1. Ca3ZnTa4N4O8 [P-42m]: DFT-PBEsol (remark: doubtful: the cell and its end members may not have kept one structure) ΔE_mix vs. I4/mcm CaTaNO2 and I4/mcm ZnTaNO2 2.262 meV per atom
2. Ta2ZnCaN2O4 [I-42m]: DFT (LDA) (remark: doubtful: it includes the strain energy of another functional's geometry) ΔE_mix vs. I4/mcm CaTaNO2 and I4/mcm ZnTaNO2 -6.225 meV per atom
3. Ta4Zn3CaN4O8 [P-42m]: DFT (LDA) (remark: doubtful: it includes the strain energy of another functional's geometry) ΔE_mix vs. I4/mcm CaTaNO2 and I4/mcm ZnTaNO2 0.391 meV per atom